interstitial oxygen near the interfaces of SiO$_2$ with the two polar faces of 4H-SiC (model 3), 2.8 Å from interface 1 on the amorphous SiO$_2$ side, Si face (0001) of 4H-SiC, q = 0: 2 Si bonds, q = -2: 2 Si bonds by TASK (remark: one site in one model; the defect moves or rebonds away from this site; the same calculation in HSE06 missed its lab check) -> ε(0/-1) − E$_{VBM}$, 4H-SiC 0.28 eV